Computed values

Calculations on a neutral Ge atom on Ga's site in H-passivated GaN(0001) (2×2) surface with N adatoms (1.05 nm² surface cell) with rev-vdW-DF2//r²SCAN+rVV10 (remark: r2SCAN+rVV10 missed its lab check; the polar slab has an unscreened field) yield a segregation energy from the fifth atomic layer to the top atomic layer (a covered site) (negative if favourable) of -0.48 eV, a segregation energy from the fifth atomic layer to the top atomic layer (a site that bears an adatom) (negative if favourable) of -0.27 eV and a fifth-to-third atomic layer segregation energy ΔE_seg (negative when energetically favored) of -0.23 eV. With HSE06-D3(BJ)//r²SCAN+rVV10, we obtain for a neutral Sn atom on Ga's site in H-passivated GaN(0001) (2×2) surface with N adatoms (1.05 nm² surface cell) (remark: r2SCAN+rVV10 missed its lab check; the polar slab has an unscreened field) a segregation energy from the fifth atomic layer to the top atomic layer (a covered site) (negative if favourable) of -0.54 eV and a segregation energy from the fifth atomic layer to the top atomic layer (a site that bears an adatom) (negative if favourable) of -1.85 eV. Calculations on a neutral Y atom on Al's site in H-covered AlN(0001)-2×2 with N adatoms (1.00 nm² supercell) with HSE06-D3(BJ)//r²SCAN+rVV10 (remark: r2SCAN+rVV10 missed its lab check) yield a segregation energy from the fifth atomic layer to the top atomic layer (a covered site) (negative if favourable) of 0.00 eV, a segregation energy from the fifth atomic layer to the top atomic layer (a site that bears an adatom) (negative if favourable) of -2.20 eV and a segregation energy from the fifth atomic layer to the third atomic layer (negative if favourable) of -1.72 eV.